DFT results

Crystal, System, Functional, Remark, Result
amorphous In-Ga-Zn oxide (In:Ga:Zn = 2:3:1), "O atom (bonded to 2 Ga and 1 Zn; 3.31 Å from the defect) at an O vacancy (charge +2; the missing O was bonded to 2 Ga and 1 Zn; nearest metals Zn at 2.2 Å, In at 2.5 Å, Ga at 2.7 Å, Ga at 3.0 Å and Zn at 3.2 Å)", r²SCAN, such values missed their lab check; a learned potential made the glass, C_Q(¹⁷O) 5.72 MHz; η_Q 0.30
amorphous In-Ga-Zn-O (In:Ga:Zn = 1:1:4), "O atom (bonded to 1 In, 1 Ga and 1 Zn; 3.87 Å from the defect) at interstitial H (charge -1; as H on metal; nearest metals Zn at 1.6 Å, Ga at 2.2 Å, Ga at 2.6 Å, Ga at 3.0 Å and Zn at 3.1 Å)", LAK on r2SCAN geometries, such values missed their lab check; a learned potential made the glass; usually not the lowest form at this charge; includes a lasting rearrangement of the glass, C_Q(¹⁷O) 4.08 MHz
amorphous oxide of In and Ga in the atomic ratio 1:5, "O atom (bonded to 3 Ga at 1.85 to 1.90 Å), defect-free, quenched sample 5", r2SCAN with semicore states, such values missed their lab check; a learned potential made the glass, C_Q(¹⁷O) 4.11 MHz
amorphous In-Ga-Zn-O (In:Ga:Zn = 1:2:1), "O atom (bonded to 2 In and 1 Ga; 3.03 Å from the defect) at interstitial H (charge -1; as H on metal; nearest metals Ga at 1.6 Å, In at 2.1 Å, Zn at 2.9 Å, Zn at 3.4 Å and Zn at 3.4 Å)", r²SCAN, such values missed their lab check; a learned potential made the glass; usually not the lowest form at this charge; includes a lasting rearrangement of the glass, C_Q(¹⁷O) 6.22 MHz; η_Q 0.11
amorphous In-Ga-Zn-O (In:Ga:Zn = 10:1:1), "O atom (bonded to 4 In; 2.50 Å from the defect) at interstitial H (charge -1; as H on metal; nearest metals Zn at 1.8 Å, In at 1.9 Å, In at 2.9 Å, In at 3.3 Å and In at 3.4 Å)", r²SCAN, "such values missed their lab check; a learned potential made the glass; the structure isn't a minimum in HSE06; usually not the lowest form at this charge; the sign means little, as η is near 1", C_Q(¹⁷O) 2.09 MHz; η_Q 0.95
amorphous In-Ga oxide (In:Ga = 1:2), "O atom (bonded to 2 In and 1 Ga; 2.72 Å from the defect) at an O vacancy holding one H (charge +1; as H on metal; the missing O was bonded to 1 In and 2 Ga; nearest metals Ga at 1.8 Å, Ga at 1.9 Å, In at 2.1 Å, Ga at 3.0 Å and Ga at 3.3 Å)", LAK on r2SCAN geometries, such values missed their lab check; a learned potential made the glass, C_Q(¹⁷O) 4.29 MHz
amorphous In-Ga-Zn-O (In:Ga:Zn = 2:1:3), "O atom (bonded to 4 In; 2.80 Å from the defect) at an O vacancy holding two H (charge +2; as one H on metal and a hydroxyl; the missing O was bonded to 2 In and 2 Zn; nearest metals In at 2.1 Å, In at 2.2 Å, Zn at 2.6 Å, Zn at 3.1 Å and Zn at 3.2 Å)", HSE06 on r2SCAN geometries, such values missed their lab check; a learned potential made the glass, C_Q(¹⁷O) 2.48 MHz
amorphous In-Ga-Zn-O (In:Ga:Zn = 3:2:1), "O atom (bonded to 3 Ga; 3.60 Å from the defect) at interstitial H (charge -1; as a hydroxyl; nearest metals Ga at 2.6 Å, Ga at 2.6 Å, In at 2.6 Å, Ga at 2.6 Å and In at 2.7 Å)", r²SCAN, "such values missed their lab check; a learned potential made the glass; it may ionize in a larger cell; metals trap two of the electrons, and in HSE06 such forms are almost never as stable as charge +1", C_Q(¹⁷O) 6.02 MHz; η_Q 0.15